r²SCAN+rVV10 gives the (11-23) surface plane of Sr2Zr7O16 in R-3, No. 148 an ionization potential of 6.57 eV.
r²SCAN predicts that the (001) surface plane of AgHg2AlSe4 in I-42m, No. 121 has an ionization potential of 5.59 eV.